DFT results

With r2SCAN+rVV10, we obtain for SiMeCl3 adsorbed on bare NiAl(110) (coverage 1.08 per nm², intact) (remark: at best metastable, as a reacted form is lower in r2SCAN+rVV10) a nearest nonbonded approach of adsorbate Cl to surface Al of 3.52 Å, a maximum change in Si–Cl bond length upon adsorption of 0.008 Å, a maximum change in Si–C bond length upon adsorption of -0.005 Å and a maximum change in C–H bond length upon adsorption of 0.003 Å.